* HgGaTe2I [Cm]: r2SCAN+rVV10 magnetic moment 0.0 μB/atom
* alpha-AgVO₃: G0W0@r2SCAN, before the exciton calculated band gap by G0W0, before the exciton 3.27 eV
* Ba₃ScInN₄ [Pnna, No. 52]: r2SCAN meta-GGA density 5.69 g/cm³, energy above competing phases 127 meV/atom
* LiZn2InTe4 [I-4], (102) surface: r2SCAN meta-GGA surface energy 0.3 J/m2
* Y2IrO5 [R-3m]: r2SCAN meta-GGA magnetic moment 0.0 μB/atom
* Ti₄NbAl [P3m1, No. 156]: DFT (PBEsol) magnetic moment 0.0 μB/atom
* SrAlC₂ [R-3m, No. 166]: r2SCAN meta-GGA volume 16 Å³/atom
* Rb₃Y₂(AsO₄)₃ [Ia-3d, No. 230]: r2SCAN meta-GGA calculated band gap 4.1 eV
* FeAl2Ge [P4/nmm], no spin: r2SCAN meta-GGA density 5.32 g/cm³, cohesive energy 3.97 eV/atom, states at Fermi level 0.112 per eV per atom
* full-Heusler Co₂MnSn: r2SCAN meta-GGA density 9.19 g/cm³, cohesive energy 4.12 eV/atom, states at Fermi level 0.38 per eV per atom
* TiO₂ [P3₁21, No. 152]: r2SCAN meta-GGA electronic permittivity by r2SCAN 3.53 [observed: TiO2 (rutile, P42/mnm): electronic permittivity 7.37 (weighted mean over directions)]
* (001) ThCo surface [I4₁/amd, No. 141], no spin: r2SCAN meta-GGA work function 2.7 eV